Calculated properties

At the r²SCAN level, FrIn5S8 (C2/m) shows a calculated bandgap of 1.86 eV.
According to r²SCAN, KLiCdO2 (C2/m) has an electron density-of-states effective mass of 0.42 mₑ, an effective conduction band density of states (300 K) of 6.8e+18 cm⁻³, a CB1–CB2 separation of 1.99 eV, a hole mass of 2.4 mₑ, a hole density-of-states effective mass of 3.5 mₑ and an effective DOS N_v (T = 300 K) of 1.7e+20 cm⁻³.
At the r2SCAN+rVV10 level, Mn₂NiSe₃ (P2₁/m) shows an incompressibility of 41 GPa.
According to r²SCAN, Na2Sr(CO3)2 (R-3) has a Bader volume averaged over Na sites of 8.5 Å3, a Bader volume averaged over Sr sites of 17.7 Å3, a Bader volume averaged over C sites of 3.3 Å3 and a Bader volume averaged over O sites of 16.7 Å3.
According to r²SCAN, Cu3(OH)2F4 (P21/c) has an E_form of -1.46 eV per atom.
At the r2SCAN+rVV10 shifted to the HSE06 gap level, C₈H₁₈N₃S₃V (P2₁) shows a static refractive index n(0) of 1.91, a clamped-ion dielectric permittivity ε(∞) of 3.65, a refractive index at a wavelength of 589 nm of 1.99, a long-wavelength birefringence of 0.184, a birefringence Δn at 589 nm of 0.205 and an Abbe number of 15.
According to r²SCAN, YSc2Mg (P4mm) has an unscreened Drude ħω_p of 2.33 eV, a minimum unscreened ħω_p over polarizations of 1.58 eV, a lowest plasmon excitation energy of 12.20 eV, a plasmonic quality factor −ε_1/ε_2 at 633 nm of 0.02, an opaque-surface solar absorptance α_sol of 43 % and a fraction of daylight transmitted by a 10-nm-thick film of 29 %.
According to r²SCAN, stibiocolumbite (NbSbO₄) has a C44 of 35.8 GPa, a C55 of 48.1 GPa and a C66 of 32.8 GPa.